Simulation summary

With r2SCAN+rVV10, we obtain for Au5NiAs (space group P4/mmm) a density of states within about 0.4 eV of the Fermi level of 0.647 states/eV per atom.

With MS2, we obtain for Cd6S2SeTe3 (space group Cm) a volume of 30.2 Å³ per atom.